Relaxed structures from a DFT study of the aqueous cleavage of the Si-N bond of Si(NH2)3-NH2 (a cluster model of silicon nitride) by H3PO4; 2 further explicit waters

They can include metastable forms and fragments. Learned potentials proposed many of the starting structures.

The reactants' complex (15 H, 4 N, 6 O, 1 P and 1 Si atoms, singlet), relaxed in B3LYP-D4 in a continuum of water:
27
pbc="F F F"
N -0.248 2.782 -3.065
Si -0.234 1.701 -1.763
N -1.62 0.805 -1.247
N 1.034 0.608 -1.93
N -0.031 2.806 -0.305
O 0.535 1.139 1.775
P 0.178 -0.324 1.775
O 1.192 -1.022 0.746
O 0.172 -1.042 3.095
O -1.271 -0.543 1.13
O 0.803 -3.646 0.544
O -0.263 -3.697 3.049
H -0.203 2.436 -4.021
H -0.758 3.663 -3.019
H -2.458 1.351 -1.03
H -1.897 0.046 -1.875
H 1.904 0.876 -2.385
H 1.171 -0.137 -1.246
H 0.745 3.468 -0.422
H -0.864 3.368 -0.085
H 0.182 2.214 0.553
H 1.068 -2.014 0.648
H -1.398 -0.059 0.254
H 0.446 -3.811 1.455
H 1.634 -4.144 0.501
H 0.29 -4.106 3.732
H -0.109 -2.716 3.138

The products' complex (15 H, 4 N, 6 O, 1 P and 1 Si atoms, singlet), relaxed in B3LYP-D4 in a continuum of water:
27
pbc="F F F"
N 1.684 1.032 1.259
Si -0.239 0.761 1.228
N -0.013 -0.918 1.443
N -2.181 0.47 1.131
N 0.041 -2.294 -1.472
O -1.583 -0.167 -1.609
P -0.76 1.125 -1.765
O -1.57 2.296 -2.277
O -0.295 1.523 -0.252
O 0.539 0.883 -2.534
O -0.359 1.834 2.5
O 2.311 -0.506 -1.184
H 2.123 0.523 0.472
H 2.134 0.72 2.125
H 0.896 -1.362 1.53
H 0.036 -2.843 -2.337
H -2.349 0.018 0.216
H -2.715 1.344 1.123
H 0.981 -1.879 -1.327
H -0.663 -1.483 -1.533
H -0.19 -2.904 -0.683
H 1.92 2.021 1.145
H -2.58 -0.119 1.868
H -1.237 2.027 2.858
H -0.769 -1.594 1.497
H 1.7 0.066 -1.747
H 3.141 -0.576 -1.677

An intermediate (15 H, 4 N, 6 O, 1 P and 1 Si atoms, singlet), relaxed in B3LYP-D4 in a continuum of water:
27
pbc="F F F"
N -0.916 -0.973 -1.198
Si 0.868 -0.251 -0.81
N 1.596 -1.326 -1.92
N 2.623 0.511 -0.344
N 0.268 1.35 -1.229
O -1.481 2.445 0.544
P -1.94 1.426 1.691
O -2.471 0.163 1.044
O -2.822 2.163 2.644
O -0.575 1.066 2.473
O 0.729 -0.656 0.811
O -1.349 -2.194 1.688
H 0.963 2.083 -1.371
H -1.23 -0.791 -2.156
H 1.075 -1.979 -2.499
H 2.589 -1.341 -2.134
H 3.248 -0.203 0.044
H 3.115 0.935 -1.138
H 0.067 -1.339 1.085
H -0.816 2.038 -0.109
H -0.366 1.381 -2.029
H -1.61 -0.55 -0.554
H 2.542 1.237 0.375
H 0.02 0.486 1.93
H -0.975 -1.988 -1.064
H -1.275 -2.332 2.644
H -1.877 -1.358 1.582

An intermediate (15 H, 4 N, 6 O, 1 P and 1 Si atoms, singlet), relaxed in B3LYP-D4 in a continuum of water:
27
pbc="F F F"
N -0.491 0.921 -1.58
Si -0.406 -0.558 -0.348
N -2.356 -0.536 -0.144
N -0.231 -2.004 0.935
N 1.527 -0.572 -0.577
O 0.061 1.966 2.988
P 0.725 0.916 2.12
O 1.987 1.429 1.396
O -0.337 0.577 0.94
O 0.998 -0.415 2.828
O -0.574 -1.628 -1.682
O 1.575 2.812 -0.821
H -0.381 0.629 -2.556
H 0.241 1.633 -1.374
H -2.662 0.138 0.565
H -2.747 -1.444 0.127
H 0.288 -2.815 0.584
H -1.117 -2.372 1.292
H 1.953 -1.478 -0.361
H 1.982 0.136 0.034
H 1.798 -0.371 -1.544
H -1.379 1.431 -1.532
H 0.284 -1.616 1.765
H -0.85 -2.534 -1.493
H -2.834 -0.294 -1.018
H 1.737 2.367 0.064
H 1.212 3.683 -0.607

An intermediate (15 H, 4 N, 6 O, 1 P and 1 Si atoms, singlet), relaxed in B3LYP-D4 in a continuum of water:
27
pbc="F F F"
N -0.905 1.473 1.092
Si -1.303 -0.019 -0.104
N -2.981 0.163 0.151
N -0.358 0.706 -1.376
N -1.634 -1.58 -1.261
O 1.841 -1.961 0.516
P 0.956 -1.21 1.618
O 1.508 0.178 1.862
O 0.822 -2.129 2.788
O -0.479 -1.061 0.93
O 2.286 -0.317 -1.507
O 3.441 1.333 0.402
H 0.086 1.401 1.379
H -1.451 1.423 1.958
H -3.691 -0.416 -0.288
H -3.39 0.894 0.724
H -0.17 1.706 -1.326
H -0.606 0.477 -2.338
H -0.755 -1.987 -1.597
H -2.116 -2.327 -0.75
H 1.366 0.058 -1.504
H 2.731 0.945 0.982
H -2.202 -1.377 -2.091
H 2.046 -1.39 -0.29
H -1.067 2.403 0.694
H 3.22 2.273 0.323
H 2.803 0.342 -0.987

An intermediate (15 H, 4 N, 6 O, 1 P and 1 Si atoms, singlet), relaxed in B3LYP-D4 in a continuum of water:
27
pbc="F F F"
N 0.074 0.056 -1.39
Si 0.687 -0.678 0.092
N 0.71 -2.375 0.305
N 2.509 -0.721 -0.692
N 1.233 0.454 1.325
O -1.91 1.788 0.911
P -1.105 2.953 0.356
O 0.306 2.992 1.114
O -1.72 4.312 0.421
O -0.735 2.633 -1.17
O -1.018 -0.584 0.851
O -2.842 -2.175 -0.206
H 0.82 0.283 2.243
H 0.665 0 -2.219
H -0.001 -2.872 0.833
H 1.503 -2.968 0.079
H 3.211 -1.081 -0.035
H 2.562 -1.317 -1.525
H 0.713 2.06 1.181
H -2.651 -2.35 -1.142
H 2.241 0.542 1.459
H -0.854 -0.276 -1.659
H 2.835 0.208 -0.981
H -1.72 -1.178 0.449
H -0.383 1.682 -1.282
H -1.409 0.377 0.891
H -3.722 -1.764 -0.208

An intermediate (15 H, 4 N, 6 O, 1 P and 1 Si atoms, singlet), relaxed in B3LYP-D4 in a continuum of water:
27
pbc="F F F"
N -0.529 0.82 -1.624
Si -0.403 -0.639 -0.328
N -2.358 -0.641 -0.137
N -0.177 -1.916 0.971
N 1.544 -0.555 -0.57
O 1.896 1.545 1.454
P 0.597 1.025 2.061
O 0.876 -0.39 2.744
O -0.389 0.659 0.873
O -0.086 1.955 3.022
O -0.538 -1.704 -1.686
O 1.564 2.787 -0.917
H -0.428 0.496 -2.591
H 0.196 1.543 -1.453
H -2.674 -0.069 0.652
H -2.714 -1.589 0.018
H 0.35 -2.739 0.672
H -1.04 -2.273 1.384
H 1.812 -0.344 -1.535
H 1.987 -1.451 -0.35
H 1.988 0.157 0.034
H -1.42 1.322 -1.579
H 0.496 -1.155 2.088
H -0.594 -2.639 -1.449
H -2.851 -0.3 -0.969
H 1.697 2.419 -0.002
H 1.198 3.674 -0.782

An intermediate (15 H, 4 N, 6 O, 1 P and 1 Si atoms, singlet), relaxed in B3LYP-D4 in a continuum of water:
27
pbc="F F F"
N -2.17 -0.439 0.982
Si -0.744 -0.987 -0.225
N -1.725 -2.168 -0.94
N -0.764 0.74 -0.929
N 0.711 -1.374 -1.485
O 1.139 2.077 0.444
P 2.504 1.368 0.472
O 3.657 2.29 0.78
O 2.47 0.077 1.285
O 2.705 0.778 -1.065
O 0.241 -1.183 1.064
O -0.819 1.825 2.301
H -3.057 -0.174 0.54
H -2.386 -1.187 1.648
H -1.424 -2.785 -1.688
H -2.665 -2.387 -0.621
H -0.565 0.778 -1.935
H -1.651 1.239 -0.804
H 1.492 -0.697 -1.409
H 1.111 -2.297 -1.287
H 0.43 -1.386 -2.472
H -1.839 0.368 1.547
H -0.013 1.33 -0.442
H 1.151 -0.731 1.13
H 2.695 1.474 -1.742
H -0.455 1.519 3.145
H -0.03 1.93 1.706

An intermediate (15 H, 4 N, 6 O, 1 P and 1 Si atoms, singlet), relaxed in B3LYP-D4 in a continuum of water:
27
pbc="F F F"
N 2.098 1.174 0.198
Si 0.182 1.119 0.542
N -1.731 0.895 0.92
N 0.415 -0.611 1.2
N 0.282 2.42 1.622
O -2.458 -1.669 -0.38
P -1.385 -1.955 -1.613
O -1.893 -3.12 -2.423
O -1.392 -0.61 -2.333
O -0.046 -2.232 -0.907
O -0.087 1.206 -1.066
O 2.351 -1.168 -1.568
H 2.349 0.391 -0.439
H 2.347 2.037 -0.296
H -1.967 0.849 1.917
H -2.12 0.04 0.483
H 1.357 -0.808 1.555
H -0.225 -0.852 1.965
H -0.516 2.821 2.108
H -2.537 -2.418 0.232
H 1.137 2.936 1.806
H 2.709 1.12 1.021
H 0.233 -1.318 0.413
H 1.457 -1.582 -1.436
H -2.26 1.683 0.532
H 2.352 -0.867 -2.489
H -0.651 0.519 -1.565
